An In atom (neighbours O at 2.14, 2.15, 2.20, 2.33 and 2.41 Å; H at 1.77 Å; nearest metal Zn at 3.06 Å; 1.77 Å from the defect) at interstitial H (charge -1; as H on metal; nearest metals In at 1.8 Å, In at 1.9 Å, In at 3.0 Å, In at 3.5 Å and Zn at 3.6 Å) in a-In-Zn-O (cation ratio In:Zn = 5:1) was studied in LAK on r2SCAN geometries (remark: such values missed their lab check, which had only other elements; a learned potential made the glass; usually not the lowest form at this charge; the sign means little, as η is near 1), where its C_Q (e²qQ/h) of ¹¹⁵In equals -210 MHz and its EFG asymmetry parameter η equals 0.97. Within LAK on r2SCAN geometries, an In atom (bonded to 5 O; 3.60 Å from the defect) at interstitial H (charge -1; as a hydroxyl; nearest metals Zn at 2.5 Å, Zn at 2.6 Å, Ga at 2.6 Å, Zn at 2.7 Å and Zn at 3.0 Å) in amorphous multicomponent oxide with In, Ga and Zn cations in a mole ratio of 5:1:6 (remark: such values missed their lab check, which had only other elements; a learned potential made the glass; it may ionize in a larger cell; metals trap two of the electrons, and in HSE06 such forms are almost never as stable as charge +1; includes a lasting rearrangement of the glass) is found to have a C_Q (e²qQ/h) of ¹¹⁵In of 336 MHz. Within r2SCAN, an In atom (bonded to 6 O; 2.82 Å from the defect) at interstitial H (charge -1; as H on metal; nearest metals Ga at 1.6 Å, Ga at 2.2 Å, Ga at 2.6 Å, In at 2.8 Å and Ga at 3.1 Å) in amorphous In-Ga oxide (In:Ga = 1:2) (remark: such values missed their lab check, which had only other elements; a learned potential made the glass; usually not the lowest form at this charge) is found to have a C_Q (e²qQ/h) of ¹¹⁵In of 136 MHz and an EFG asymmetry parameter η of 0.24. An In atom (bonded to 6 O; 3.84 Å from the defect) at an O vacancy holding one H (charge -1; as H on metal; the missing O was bonded to 1 In and 2 Ga; nearest metals In at 1.5 Å, Ga at 2.1 Å, Ga at 2.1 Å, In at 3.2 Å and Ga at 3.4 Å) in amorphous In-Ga oxide (In:Ga = 2:1) was studied in LAK on r2SCAN geometries (remark: such values missed their lab check, which had only other elements; a learned potential made the glass; the structure isn't a minimum in HSE06; it may ionize in a larger cell; metals trap two of the electrons, and in HSE06 such forms are almost never as stable as charge +1), where its C_Q (e²qQ/h) of ¹¹⁵In equals 332 MHz. An In atom (bonded to 6 O at 2.11 to 2.33 Å) in a-In-Zn-O (cation ratio In:Zn = 2:1) (pristine, quenched model 4) was studied in r2SCAN with semicore states (remark: such values missed their lab check, which had only other elements; a learned potential made the glass), where its C_Q (e²qQ/h) of ¹¹⁵In equals 91 MHz. Within r2SCAN, an In atom (bonded to 6 O; 2.66 Å from the defect) at interstitial H (charge -1; as a hydroxyl; nearest metals Zn at 2.3 Å, Ga at 2.6 Å, In at 2.7 Å, In at 2.7 Å and In at 2.8 Å) in amorphous In-Ga-Zn oxide (In:Ga:Zn = 1:2:1) (remark: such values missed their lab check, which had only other elements; a learned potential made the glass; metals trap two of the electrons, and in HSE06 such forms are almost never as stable as charge +1; includes a lasting rearrangement of the glass) is found to have a C_Q (e²qQ/h) of ¹¹⁵In of -267 MHz and an EFG asymmetry parameter η of 0.67. Within r2SCAN, an In atom (bonded to 6 O; 3.99 Å from the defect) at an O vacancy (charge +2; the missing O was bonded to 3 In and 1 Ga; nearest metals In at 2.1 Å, Ga at 2.2 Å, In at 2.3 Å, In at 2.6 Å and Ga at 3.4 Å) in amorphous In-Ga oxide (In:Ga = 1:1) (remark: such values missed their lab check, which had only other elements; a learned potential made the glass) is found to have a C_Q (e²qQ/h) of ¹¹⁵In of 283 MHz and an EFG asymmetry parameter η of 0.81. An In atom (bonded to 6 O at 2.10 to 2.22 Å) in amorphous multicomponent oxide with In, Ga and Zn cations in a mole ratio of 3:2:1 (pristine, quenched model 7) was studied in LAK on r2SCAN geometries (remark: such values missed their lab check, which had only other elements; a learned potential made the glass; the sign means little, as η is near 1), where its C_Q (e²qQ/h) of ¹¹⁵In equals -127 MHz. An In atom (bonded to 4 O and 2 H; to 5 O without the defect; 1.93 Å from the defect) at an O vacancy holding two H (charge 0; as two H on metals; the missing O was bonded to 3 In; nearest metals In at 2.1 Å, In at 2.2 Å, In at 2.2 Å, In at 3.0 Å and In at 3.4 Å) in amorphous multicomponent oxide with In, Ga and Zn cations in a mole ratio of 4:1:1 was studied in LAK on r2SCAN geometries (remark: such values missed their lab check, which had only other elements; a learned potential made the glass), where its C_Q (e²qQ/h) of ¹¹⁵In equals 287 MHz. Within r2SCAN, an In atom (bonded to 5 O; 2.85 Å from the defect) at an O vacancy holding one H (charge -1; as H on metal; the missing O was bonded to 2 In, 1 Ga and 1 Zn; nearest metals In at 1.7 Å, Zn at 2.2 Å, Ga at 2.3 Å, In at 3.1 Å and Ga at 3.4 Å) in amorphous In-Ga-Zn oxide (In:Ga:Zn = 2:3:1) (remark: such values missed their lab check, which had only other elements; a learned potential made the glass; it may ionize in a larger cell; metals trap two of the electrons, and in HSE06 such forms are almost never as stable as charge +1) is found to have a C_Q (e²qQ/h) of ¹¹⁵In of -217 MHz and an EFG asymmetry parameter η of 0.19. An In atom (bonded to 6 O at 2.10 to 2.42 Å) in a-In-Ga-O (cation ratio In:Ga = 3:1) (pristine, quenched model 7) was studied in LAK on r2SCAN geometries (remark: such values missed their lab check, which had only other elements; a learned potential made the glass; the sign means little, as η is near 1), where its C_Q (e²qQ/h) of ¹¹⁵In equals -222 MHz. Within HSE06 on r2SCAN geometries, an In atom (bonded to 5 O; 3.90 Å from the defect) at an O vacancy holding two H (charge +2; as one H on metal and a hydroxyl; the missing O was bonded to 4 In; nearest metals In at 2.1 Å, In at 2.3 Å, In at 2.3 Å, In at 2.6 Å and Ga at 3.5 Å) in amorphous multicomponent oxide with In, Ga and Zn cations in a mole ratio of 3:1:2 (remark: such values missed their lab check, which had only other elements; a learned potential made the glass; the sign means little, as η is near 1) is found to have a C_Q (e²qQ/h) of ¹¹⁵In of -195 MHz. Within HSE06 on r2SCAN geometries, an In atom (bonded to 6 O; 3.58 Å from the defect) at interstitial H (charge -1; as a hydroxyl; nearest metals Zn at 2.4 Å, In at 2.6 Å, Ga at 2.6 Å, In at 2.7 Å and In at 2.9 Å) in amorphous multicomponent oxide with In, Ga and Zn cations in a mole ratio of 3:1:1 (remark: such values missed their lab check, which had only other elements; a learned potential made the glass; metals trap two of the electrons, and in HSE06 such forms are almost never as stable as charge +1; includes a lasting rearrangement of the glass) is found to have a C_Q (e²qQ/h) of ¹¹⁵In of -209 MHz. An In atom (bonded to 6 O; 2.74 Å from the defect) at interstitial H (charge -1; as H on metal; nearest metals In at 1.9 Å, In at 2.7 Å, In at 2.9 Å, In at 3.1 Å and In at 3.2 Å) in non-crystalline In2O3 was studied in HSE06 on r2SCAN geometries (remark: such values missed their lab check, which had only other elements; a learned potential made the glass; usually not the lowest form at this charge), where its C_Q (e²qQ/h) of ¹¹⁵In equals 215 MHz. An In atom (bonded to 6 O; 3.81 Å from the defect) at an O vacancy holding two H (charge 0; as two H on metals; the missing O was bonded to 2 In and 2 Zn; nearest metals In at 2.1 Å, Zn at 2.2 Å, Zn at 2.4 Å, In at 2.8 Å and Zn at 3.0 Å) in a-In-Zn-O (cation ratio In:Zn = 1:2) was studied in LAK on r2SCAN geometries (remark: such values missed their lab check, which had only other elements; a learned potential made the glass; includes a lasting rearrangement of the glass), where its C_Q (e²qQ/h) of ¹¹⁵In equals -182 MHz. An In atom (bonded to 4 O and 1 H; to 5 O without the defect; 2.09 Å from the defect) at an O vacancy with one H 3.7 Å away (charge -1; as H on metal; the missing O was bonded to 1 In and 2 Zn; the metals nearest to the vacant site are In at 1.7 Å, Zn at 1.8 Å, Zn at 1.9 Å, Zn at 2.5 Å and Zn at 3.2 Å) in reduced-density amorphous InGaZnO4 (ρ = 5.24 g cm⁻³) was studied in r2SCAN (remark: such values missed their lab check, which had only other elements; a learned potential made the glass; metals trap two of the electrons, and in HSE06 such forms are almost never as stable as charge +1), where its C_Q (e²qQ/h) of ¹¹⁵In equals -226 MHz and its EFG asymmetry parameter η equals 0.02. Within r2SCAN, an In atom (bonded to 5 O and 1 H; to 5 O without the defect; 1.99 Å from the defect) at an O vacancy holding two H (charge 0; as two H on metals; the missing O was bonded to 1 In and 2 Ga; nearest metals Ga at 2.0 Å, In at 2.0 Å, Ga at 2.4 Å, Ga at 3.0 Å and Ga at 3.2 Å) in a-In-Ga-O (cation ratio In:Ga = 1:5) (remark: such values missed their lab check, which had only other elements; a learned potential made the glass) is found to have a C_Q (e²qQ/h) of ¹¹⁵In of 183 MHz and an EFG asymmetry parameter η of 0.46. An In atom (bonded to 5 O; 3.32 Å from the defect) at interstitial H (charge -1; as H on metal; nearest metals Ga at 1.6 Å, In at 2.9 Å, In at 3.1 Å, Zn at 3.2 Å and In at 3.3 Å) in amorphous multicomponent oxide with In, Ga and Zn cations in a mole ratio of 10:1:1 was studied in LAK on r2SCAN geometries (remark: such values missed their lab check, which had only other elements; a learned potential made the glass; the structure isn't a minimum in HSE06; usually not the lowest form at this charge), where its C_Q (e²qQ/h) of ¹¹⁵In equals 298 MHz. An In atom (bonded to 5 O at 2.05 to 2.21 Å) in amorphous multicomponent oxide with In, Ga and Zn cations in a mole ratio of 5:1:3 (pristine, quenched model 6) was studied in r2SCAN with semicore states (remark: such values missed their lab check, which had only other elements; a learned potential made the glass), where its C_Q (e²qQ/h) of ¹¹⁵In equals -171 MHz. Within LAK on r2SCAN geometries, an In atom (bonded to 5 O; to 6 O without the defect; 2.54 Å from the defect) at an O vacancy holding one H (charge +1; as H on metal; the missing O was bonded to 1 In and 3 Ga; nearest metals Ga at 1.9 Å, Ga at 2.1 Å, Ga at 2.5 Å, In at 2.5 Å and Ga at 3.2 Å) in amorphous In-Ga-Zn oxide (In:Ga:Zn = 1:4:1) (remark: such values missed their lab check, which had only other elements; a learned potential made the glass) is found to have a C_Q (e²qQ/h) of ¹¹⁵In of 213 MHz.